Calculations on near-interfacial O_i defect in an a-HfO2/a-InGa3Zn2O8 stack (d = 0.1 Å from interface 2 (a-HfO2 side), Hf_1O_2 neighbour shell at q = +2, Hf_2In_1 at q = -2) with HISS (remark: one site in one model; not converged with the cell's size; the same calculation in HSE06 missed its lab check) yield an E(0/-2) − EV, with EV of amorphous InGa3Zn2O8 of 2.41 eV.

With DFT-HSE06, we obtain for near-interfacial O_i defect in an a-Al2O3/a-InGa3Zn2O8 stack (site 2.2 Å deep on the a-InGa3Zn2O8 side of interface 1, coordination 1 Al + 1 In + 1 Zn for q = +2, 2 Al + 1 Ga + 1 Zn for q = -2) (remark: one site in one model; a metastable level; the defect moves or rebonds away from this site; not converged with the cell's size; this method missed its lab check) an E(+2/+1) − EV, with EV of amorphous InGa3Zn2O8 of 1.36 eV, an energy from the +2/+1 transition level up to the amorphous InGa3Zn2O8 CBM of 1.50 eV, an E(+2/+1) − EV, with EV of amorphous Al2O3 of 1.11 eV and an energy from the +2/+1 transition level up to the amorphous Al2O3 CBM of 4.33 eV.